Calculated properties

formula  symmetry  functional  modulus of elasticity in shear [GPa]  Young modulus [GPa]  Poisson coefficient  mass per unit volume [g/cm³]  bulk modulus −V(∂P/∂V) [GPa]  universal anisotropy index A^U
rhombohedral ZnRh$_{4}$Sc$_{3}$  R$\bar{3}$m  r2SCAN  65.4  172  0.32  8.13  157  0.00
cubic HfScBa$_{2}$Se$_{6}$  Fm$\bar{3}$m  r2SCAN+rVV10  30.0  77.6  0.29  5.74  62.2  0.69
rhombohedral MnAg$_{6}$F$_{12}$  R$\bar{3}$  r2SCAN+U  9.8  27.9  0.43  5.59  63.1  0.39
tetragonal Rh$_{2}$ThGe$_{2}$  I4/mmm  r2SCAN  74.5  193  0.30  10.7  159  0.36
tetragonal Bi$_{5}$VZr$_{10}$  I422  r2SCAN  50.7  131  0.29  9.06  104  0.44
tetragonal ordered ScIn$_{0.8}$Ga$_{0.2}$  P4/mmm  r2SCAN  41.5  105  0.26  5.81  73.9  1.0
triclinic C$_{28}$H$_{12}$F$_{4}$N$_{4}$O$_{2}$S$_{2}$  P$\bar{1}$  r2SCAN+rVV10  7.2  18.5  0.28  1.71  13.6  2.8
monoclinic Nb$_{2}$RbPSe$_{10}$  Pc  r2SCAN+rVV10  12.2  30.9  0.26  4.83  19.5  1.8